First-principles data

1. Ti4MnInGa2 (space group P4/mmm), (101) surface: r2SCAN vacuum work function 4.0 eV
2. Fe8Al (space group R-3), (12-32) surface: r2SCAN vacuum work function 3.8 eV
3. cubic iron silicide (Fe3Si) (space group Pm-3n), (1 1 0) facet: r2SCAN vacuum work function 4.5 eV
4. Ti4GeN3 (space group P63/mmc), (10-10) surface: r2SCAN vacuum work function 3.1 eV